gas-phase dissociative ionization e⁻ + HfMe → Hf + CH3⁺ + 2 e⁻ | CCSD(T)//ωB97X-D3(BJ) (remark: not checked against measurements; an atom's spin-orbit lowering may be too small) | thermochemical onset at 0 K: 12.77 eV